| Crystal | Space group | Case | Method | Result |
|---|---|---|---|---|
| Cu3(OH)2F4 | P21/c | - | r2SCAN meta-GGA | constant-volume specific heat capacity at 298 K 0.648 J g⁻¹ K⁻¹ |
| Li3Ba2TaN4 | C2/c | holes | r2SCAN+SOC | Seebeck coefficient S at T = 900 K and doping concentration 1e+18 cm⁻³ 825 uV/K; Seebeck coefficient S at T = 900 K and doping concentration 1e+19 cm⁻³ 626 uV/K; Seebeck coefficient S at T = 900 K and doping concentration 1e+20 cm⁻³ 428 uV/K; Seebeck coefficient S at T = 900 K and doping concentration 1e+21 cm⁻³ 229 uV/K |
| AgMg2AlSe4 | I-42m | - | r2SCAN and r2SCAN+rVV10 | highest polar LO phonon frequency 386 1/cm |
| tin(II) oxide | #31 | - | r2SCAN meta-GGA | hole effective mass in the Fröhlich model 1.1 m_e; Fröhlich effective mass for electrons 0.39 m_e |